According to SCAN+rVV10, a neutral missing Se atom (site 4 of 4) in pseudo-hollandite TlCr5Se8 (28-atom cell) has a net spin moment of the cell of 32 μB and a largest spin moment on one atom of 3.650 μB.

According to N12, ScAg2Zn in P4mm has a density of states within about 0.2 eV of the Fermi level of 0.699 states/eV per atom and a mean Fermi velocity of 3.606 10⁵ m/s.

At the MACE-MPA-0 (machine-learned potential) level, La6CoRhC8 in P-1 shows a bulk modulus of 89 GPa.

According to DFT (PBEsol), Ba2MnNiAs2N in P1 has a volume of 20.3 Å³ per atom.

At the DFT (LDA) level, a neutral Cl interstitial in KNa2SbCl6 in R3 (30-atom cell, from the pure elements) (remark: doubtful: it includes the strain energy of another functional's geometry) shows a formation energy of -0.22 eV.

According to DFT (PBEsol), Y substituting for Pt (site 2 of 3) in tetragonal Pt3Al in P4/mbm (1 in 24) has a substitution energy of -1.17 eV.

At the DFT (PBEsol) level, LiOsF6 in R-3 shows a largest spin moment on one atom of 1.585 μB.

At the DFT (PBEsol) level, a neutral missing Sn atom in ordered SrCu2Sn0.5Ge1.5 in P-4m2 (40-atom cell) shows a density of states within about 0.4 eV of the Fermi level of 0.422 states/eV per atom.

At the PET-OMat-S+D3(BJ) (machine-learned potential) level, Rb2KCoH6 in Fm-3m shows a bulk modulus of 28 GPa.

According to DFT (PBEsol), Sb substituting for As in SrRh6GeAs3 in P-6m2 (1 in 9) has a density of states within about 0.4 eV of the Fermi level of 0.460 states/eV per atom.

At the DFT (r2SCAN) level, a neutral missing Te atom in a sheet of TeSe2 (36-atom cell) shows a height between the outermost atoms of 3.330 Å, a mean outward shift of the defect site's first shell of neighbours of 0.062 Å and a largest shift of a host atom of 0.127 Å.

At the DFT (r2SCAN) level, S substituting for Br (site 1 of 3) in NaGaBr4 in Pnma (1 in 16) shows a net spin moment of the cell of 1 μB and a largest spin moment on one atom of 0.597 μB.

According to DFT (PBEsol), Sc4Rh3Cu in P4/mmm has a density of states within about 0.4 eV of the Fermi level of 0.500 states/eV per atom.

At the DFT (r2SCAN) level, ThP2S6 (101) in P42/m (11.3 Å film) shows a surface energy of 0.31 J/m².

According to HISS, Ti7Ni6 in R-3m has a calculated band gap of 0.00 eV.

At the GAM level, Fr2HCl (11-20) in R-3m (14.2 Å film) (remark: doubtful: it includes the strain energy of another functional's geometry) shows a surface energy of 0.19 J/m².